Calculated properties

Within HSE06+D3, C2Cl4N3P (space group Cmcm) (-1.5% biaxial strain in the (010) plane) is found to have a mean atomic volume of 20 A^3/atom.
Na3Ba3Sb2Bi (space group P-62m) (+2.4% shear strain between [11-20] and [0001]) was studied in DD-r2SCANH, where its calculated minimum direct energy gap equals 1.495 eV.
Within WC, Li6AsSb (space group P-6m2) is found to have a mean atomic volume of 18 A^3/atom.
magnetite (Fe3O4) (space group Fd-3m) (+1.5% shear strain between [110] and [001]) was studied in DFT (PBEsol), where its magnetization M equals 0.6 μ_B/atom. When unstrained Fe3O4 (magnetite, Fd-3m) is measured, the saturation moment per atom is 0.586 μB (0 K).